Simulation summary

compound	symmetry	case	functional	remark	result
ZrB₂	P6/mmm, hexagonal	vacancy-mediated migration of W, on the Zr sublattice, in a pair with one Zr vacancy	DFT (r2SCAN)	not checked against measurements; may not be converged with the cell's size	E_b(solute–vacancy), with E_b > 0 for attraction 0.68 eV
low-k organosilicate glass (SiCOH) with a 1:3 CH3:Si ratio (Si₃₀C₁₀O₅₅H₃₀ supercell)	-	reaction Si-CH3 + H2O → Si-OH + CH4 of one molecule with one Si-CH3 bond, at one 1.83 Å bond picked as typical, with the attacked Si bonded to O at 1.61, O at 1.62, O at 1.64 and C at 1.83 Å, and the leaving C to 3 H and 1 Si at angles of 110°, 111° and 112° to the bond	PBE0-D3(BJ) on r²SCAN+rVV10 geometries	the glass is a bond-switching model	theoretical gamma-point energy gap of the simulation cell before exposure to the molecule 8.00 eV; theoretical reactant-state energy gap of the cell at the Gamma point (molecule alongside) 7.69 eV; theoretical band gap E_g at Γ for the transition structure 7.54 eV; theoretical Γ-point electronic gap of the cell in the reaction's final state 7.98 eV
c-BN	-	substitutional W impurity at the B site (W(B)), charge-neutral, 1 unpaired spin	DFT (r2SCAN)	-	off-centre shift of tungsten relative to the lattice site 0.14 Å
the gas-phase ion-pair formation e⁻ + InH3(PH3) → InH2(PH3)⁺ + H⁻ + e⁻	-	-	r²SCAN-D4//ωB97X-D3(BJ)	not checked against measurements	thermodynamic threshold (T = 0 K) 8.23 eV